Buckingham (force field) predicts that anatase titanium(IV) oxide (space group I4$_{1}$/amd) (biaxially strained by -2% in the (110) plane) has an E$_{strain}$ of 5.909 meV atom⁻¹ and a mean in-plane normal stress in the tension-positive convention of -4.245 GPa.